First-principles data

Calculations on Si: the Si(001) surface with 1 N and 1 H added, and 3 Si removed, structure cd6e7d with PBEsol yield an energy change from the start of -1.31 eV.